Simulation summary

amorphous InGaZnO4 generated with a cooling rate of 270 K/ps, Ga atom (with a share of the trapped electrons; neighbours O at 1.85, 1.92 and 1.96 Å; nearest metal In at 2.76 Å; 1.69 Å from the defect) at an O vacancy (charge 0; the missing O was bonded to 1 In, 1 Ga and 2 Zn; nearest metals Ga at 1.7 Å, In at 1.8 Å, Zn at 2.5 Å, Zn at 2.6 Å and Ga at 3.4 Å)
functional: DFT (r2SCAN)
remark: such values missed their lab check; a learned potential made the glass
quadrupole coupling C_Q of ⁷¹Ga: -19.5 MHz
field-gradient asymmetry η: 0.87

amorphous mixed oxide of indium, gallium and zinc in the atomic proportions 2:1:2, Ga atom (bonded to 4 O at 1.81 to 1.86 Å), pristine structure from quench run 3
functional: LAK on r2SCAN geometries
remark: such values missed their lab check; a learned potential made the glass
quadrupole coupling C_Q of ⁷¹Ga: -12.4 MHz

amorphous Ga2O3 (a-Ga2O3), Ga atom (bonded to 4 O; to 5 O without the defect; 2.78 Å from the defect) at interstitial H (charge -1; as a hydroxyl; nearest metals Ga at 2.6 Å, Ga at 2.6 Å, Ga at 2.8 Å, Ga at 2.9 Å and Ga at 3.1 Å)
functional: DFT (r2SCAN)
remark: such values missed their lab check; a learned potential made the glass; metals trap two of the electrons, and in HSE06 such forms are almost never as stable as charge +1; includes a lasting rearrangement of the glass
quadrupole coupling C_Q of ⁷¹Ga: 25.5 MHz
field-gradient asymmetry η: 0.26

amorphous mixed oxide of indium, gallium and zinc in the atomic proportions 3:1:2, Ga atom (bonded to 4 O at 1.82 to 1.90 Å), pristine structure from quench run 2
functional: LAK on r2SCAN geometries
remark: such values missed their lab check; a learned potential made the glass
quadrupole coupling C_Q of ⁷¹Ga: 10.1 MHz